DFT results

compound  symmetry  case  method  remark  result
amorphous InGaO_x (In/Ga = 3/1)  -  Ga atom (with a share of the trapped electrons; neighbours O at 1.91, 1.94 and 2.02 Å; nearest metal In at 2.91 Å; 1.58 Å from the defect) at an O vacancy (charge 0; the missing O was bonded to 2 In and 1 Ga; nearest metals Ga at 1.6 Å, In at 2.2 Å, In at 2.6 Å, Ga at 3.0 Å and In at 3.6 Å)  LAK ΔSCF on r2SCAN geometries  not checked against measurements; a learned potential made the glass  gallium 2p core-level binding energy minus its mean value in the film without defects -0.36 eV
P21/c ZrO2 with 3.12% of the cations replaced by In and 3.12% by Ta  -  zero pressure, one Zr30InTaO64 SQS  DFT (PBEsol)  not checked against measurements  energy above the polar orthorhombic phase (Pca2_1) -49.9 meV per formula unit
CuAu-ordered AlGaAs2  -  hydrogen-on-arsenic substitution (HAs), chemically ordered alloy  DD-RSH-CAM  -  ε(2+/0) − E_v 0.70 eV; E_c − ε(2+/0) 1.33 eV; ε(0/2−) − E_v 1.44 eV; E_c − ε(0/2−) 0.59 eV
Cl-covered Si0.5Ge0.5(001)-(2×1) under −2.0% epitaxial strain, commensurate with Si  -  reaction SiCl2(g) + Cl* → SiCl3* (insertion in a surface bond) at a surface Si atom, in-plane supercell area 2.36 nm²  RPBE//r2SCAN+rVV10  not checked against measurements; one random arrangement of the alloy  ΔE_ads before reaction (negative if bound) 0.15 eV; E_rxn (product vs. separated reactants) -0.26 eV
diamond cubic Si  Fd-3m  Zn on Si's site, charge -1, spin 1/2, about Cs symmetry  HSE06 hybrid DFT  -  total spin population on the Si atoms 0.87 electrons; total spin population on the Zn atoms 0.13 electrons
pristine α-Al2O3(0001)  -  ordered monolayer of the thiol C12H10S (R-SH → RS* + H*, R = biphenyl-4-yl, H* on a surface anion)  rev-vdW-DF2  this kind of calculation missed its lab check  most favourable monolayer density in terms of energy per molecule (of 2.56, 3.41 and 5.11) 3.41 molecules/nm²
electron-impact dissociative attachment of BH3(PH3) gas forming BH2(PH3) and H⁻  -  -  r2SCAN-D4//ωB97X-D3(BJ)  not checked against measurements  thermodynamic energy threshold E_thr at 0 K 3.02 eV
zincblende BP  F-43m  interstitial chromium atom (Cr_i), 1 × 10²⁰ neutral defects per cubic centimeter  r2SCAN + T-matrix and Boltzmann transport  this method missed its lab check  average phonon-defect scattering rate at 1.5 THz 0.13 ns⁻¹; average phonon-defect scattering rate at 2 THz 0.43 ns⁻¹; average phonon-defect scattering rate at 3 THz 2.4 ns⁻¹; average phonon-defect scattering rate at 4 THz 9.3 ns⁻¹; average phonon-defect scattering rate at 6 THz 110 ns⁻¹; average phonon-defect scattering rate at 8 THz 230 ns⁻¹
dissociation of adsorbed CH3CH2CH2CH3 into adsorbed CH3CH2CH2CH2 and H on the Ni/Si-terminated NiSi(111) surface  -  -  harmonic transition-state theory on optB88-vdW//rev-vdW-DF2  the same calculation in rev-vdW-DF2 missed its lab check on barriers  log10(k_1/s⁻¹), forward step, T = 200 °C -1.3; log10(k_1/s⁻¹), forward step, T = 300 °C 0.9; log10(k_1/s⁻¹), forward step, T = 400 °C 2.5; log10 of the reverse rate constant in s⁻¹ at 300 °C, per site at unit coverages -5.7; log10 of the reactive sticking probability at 300 °C -10.2
the aqueous conversion of [Ce(HO2)3(H2O)3] (roughly tricapped trigonal prismatic, doublet, ligand bound by 3 O and 3 OH, protonated at coordinated O ×3) to [Ce(HO2)3(H2O)2] (dodecahedral, doublet, ligand bound by 3 O and 3 OH, protonated at coordinated O ×3)  -  balanced by liquid water; ligand, in any protonation state: peroxide  ωB97M-V/SMD//B3LYP-D4 with no outer waters  not checked against measurements  ΔG°(25 °C) -0.4 kJ/mol
hexagonal BN  -  oxygen-on-nitrogen substitution (ON)  HSE06 hybrid DFT  a further charge may be stable; this method missed its lab check  most positive stable charge 1 e; q_min (lowest stable charge state) -1 e
gas-phase dissociation Si(OEt)3 → Si(OEt)2 + OEt  -  -  B2GP-PLYP-D3(BJ)//ωB97X-D3(BJ)  not checked against measurements; a structure keeps a stray imaginary mode  bond strength (BDE, 0 K) 2.85 eV
amorphous InGaZnO4  -  O atom (bonded to 1 In and 3 Zn; 3.82 Å from the defect) at an O vacancy (charge +2; the missing O was bonded to 1 In, 1 Ga and 2 Zn; nearest metals Zn at 1.9 Å, Ga at 2.4 Å, Zn at 2.5 Å, In at 2.6 Å and Ga at 3.4 Å)  r2SCAN meta-GGA  such values missed their lab check; a learned potential made the glass; includes a lasting rearrangement of the glass  ¹⁷O quadrupolar coupling constant C_Q -1.67 MHz; quadrupole asymmetry parameter η 0.39
non-crystalline In–Ga–Zn oxide with [In]:[Ga]:[Zn] = 1:3:2  -  O atom (bonded to 3 Ga; 2.81 Å from the defect) at an O vacancy holding one H (charge -1; as H on metal; the missing O was bonded to 1 In and 2 Ga; nearest metals Ga at 1.8 Å, Ga at 2.0 Å, Ga at 2.8 Å, In at 3.0 Å and Zn at 3.3 Å)  r2SCAN meta-GGA  not checked against measurements; a learned potential made the glass; metals trap two of the electrons, and in HSE06 such forms are almost never as stable as charge +1; includes a lasting rearrangement of the glass; without the cell's charged background, about 0.2 eV higher per unit of positive charge; with the core hole its sign may differ  O 1s XPS binding energy shift (initial-state approximation) referenced to the mean of all O sites in the defect-free film -0.14 eV; initial-state O 1s core-level shift (CLS) from the same atom's binding energy in the pristine structure -0.08 eV
a free-standing (111) film of 5 cation layers cut from polar orthorhombic (Pca21) ZrO2  -  polar axis c, with 2 × (O replaced by 2 F) on each face per 46 Å² cell  one-shot HSE06 on r2SCAN+rVV10 orbitals and geometries  not checked against measurements; it may have no barrier to the lower form; only metastable  shift in bulk-based ionization potential from the bare-slab value (averaged over both surfaces) 1.45 eV
aqueous cleavage of the Si-N bond of Si(OH)3-NHSiH3 (a cluster model of silicon nitride) by water (helped by acetic acid)  -  extra explicit waters: 3, etchant: 1 M, mechanism: associative  LC-ωPBE-D3(BJ)/SMD//B3LYP-D4  this method missed its lab check  complexation free energy at 25 °C (reactant complex minus separated reactants) 11.9 kJ/mol; relative Gibbs energy of TS1 (Si-O formation, 25 °C, separated reactants taken as zero) 48.2 kJ/mol; G_rel of the 1st intermediate (adduct, T = 25 °C, referenced to separated reactants) 26.1 kJ/mol; Gibbs energy ΔG of the 2nd intermediate (addition complex) relative to the infinitely separated reactants at 25 °C 21.2 kJ/mol; free energy at 25 °C of the third activated complex (cleavage of the Si-N bond) with the separated reactants taken as zero 28.6 kJ/mol; relative free energy of the product complex (PC) at 25 °C, with the sum of the isolated reactants set to zero -25.0 kJ/mol
Dy-substituted AlN in the layered hexagonal phase, kept flat, with Dy at 8.33% cation-site occupancy  -  zero pressure, one Al44Dy4N48 SQS  HSE06 on r2SCAN+rVV10 geometries  not checked against measurements; 4f levels left out  valence band offset relative to the wurtzite phase (anion-aligned) 1.03 eV; conduction-band offset relative to the wurtzite phase, aligned at the anions 0.12 eV
the aqueous cleavage of the Si-N bond of Si(CH3)2(NH2)-NHSiH3 (a cluster model of SiCN) by HF2⁻  -  3 further explicit waters, etchant at 1 mol/L, an alternative to the lowest path found, associative path  ωB97M-V/C-PCM//B3LYP-D4  this method missed its lab check; ωB97M-V's Si-N barriers are far below those from measured etch rates  maximum Gibbs energy rise from the reactants or any minimum to a later transition state at 25 °C 97.3 kJ/mol
the gas-phase dissociative ionization e⁻ + BHMe → BMe + H⁺ + 2 e⁻  -  -  r2SCAN-D4//ωB97X-D3(BJ)  not checked against measurements  thermodynamic energy threshold E_thr at 0 K 17.08 eV
asymmetric 52.2° grain boundary (3 -4 0)/(2 -11 10) (Σ75) in CsCl-type RhAl  -  -  r2SCAN meta-GGA  -  ΔV/A 0.48 Å; shortest Al-Al contact 2.55 Å; smallest distance between an aluminum atom and any rhodium atom 2.31 Å; shortest Rh-Rh contact 2.64 Å
non-crystalline In–Ga–Zn oxide with [In]:[Ga]:[Zn] = 1:4:1  -  Ga atom (bonded to 4 O at 1.83 to 1.89 Å) (the 2nd highest in coupling of 3 such), quenched, defect-free, sample ID 2  r2SCAN with semicore states  such values missed their lab check; a learned potential made the glass  ⁷¹Ga quadrupolar coupling constant C_Q 14.7 MHz
gaseous BiOCl  -  name: chlorooxobismuth  binary-encounter-Bethe (BEB) theory on Hartree-Fock orbitals with an ωB97M-V threshold  not checked against measurements  total EI cross section (70 eV) 8.91 Å²; total EI cross section (100 eV) 8.58 Å²; total EI cross section (200 eV) 6.71 Å²; total EI cross section (500 eV) 3.88 Å²; total EI cross section (1000 eV) 2.34 Å²
Al interstitial in a-Ga2O3  -  +1 charge state, average over supercells  r2SCAN meta-GGA  not checked against measurements; a learned potential made the glass; charge or spin leaves the guest in some cells; a lower path may be missing  diffusion barrier for 10 Å of travel starting at the global-minimum site 3.50 eV
trimethyl(pyrrolidino)silane adsorbed on amorphous SiO2 with 4.1 F per nm²  -  coverage 0.69 per nm², intact  RPBE-D3//r2SCAN+rVV10  not checked against measurements; one small patch, and a learned potential made the glass; the surface is metastable, as it has a lower form  binding energy to the surface (negative if bound) -0.64 eV